DFT results

With HSE06, we obtain for As-vacancy defect near the interface between HfO2 and GaAs(110) (site 7.1 Å inside GaAs from interface 1, where the upper (110) face of GaAs meets HfO2, with 4 Ga nearest neighbours) (remark: one site in one model; one charge is only metastable; this method missed its lab check) a vertical level above valence band of GaAs (charge +2 to +1) of 0.45 eV, a relaxation energy after the vertical transition (charge +2 to +1) of 0.78 eV and a mass-weighted displacement ΔQ between the charge states (+2/+1) of 11.2 amu^½ Å.